Q: What does HSE06 + spin-orbit coupling give for BaPdSi in P213?
A: The S_undoped(300 K) with DOS scattering is -4 μV K⁻¹, the S_undoped(600 K) with DOS scattering is -8 μV K⁻¹ and the S_undoped(900 K) with DOS scattering is -12 μV K⁻¹.

Q: What does r2SCAN + spin-orbit coupling give for Cu2GaAlTe4 in I-42m (remark: The undoped crystal's own electrons and holes change the coefficient by 10 μV/K or more up to 10¹⁸ per cm³ at 600 K and up to 10¹⁹ at 900 K, and the second set's often at heavier doping and lower temperature too. Those values, of which some even have their sign reversed, hang on the gap, and on giving electrons and holes the same relaxation time. r2SCAN usually makes a gap too narrow. HSE06 gives these bands a gap of 0.88 eV)?
A: The S_undoped(300 K) with DOS scattering is -350 μV K⁻¹, the S_undoped(600 K) with DOS scattering is -269 μV K⁻¹ and the S_undoped(900 K) with DOS scattering is -204 μV K⁻¹.

Q: What does r2SCAN + spin-orbit coupling give for Be2SnSiAs4 in I-4, No. 82 (remark: The undoped crystal's own electrons and holes change the coefficient by 10 μV/K or more up to 10¹⁸ per cm³ at 900 K, and the second set's often at heavier doping and lower temperature too. Those values hang on the gap, and on giving electrons and holes the same relaxation time. r2SCAN usually makes a gap too narrow. HSE06 gives these bands a gap of 1.20 eV)?
A: The S_undoped(600 K) with DOS scattering is -132 μV K⁻¹ and the S_undoped(900 K) with DOS scattering is -134 μV K⁻¹.

Q: What does HSE06 + spin-orbit coupling give for PbSe (lead selenide) in P63mc, No. 186?
A: The S_undoped(300 K) with DOS scattering is 219 μV K⁻¹, the S_undoped(600 K) with DOS scattering is 105 μV K⁻¹ and the S_undoped(900 K) with DOS scattering is 58 μV K⁻¹.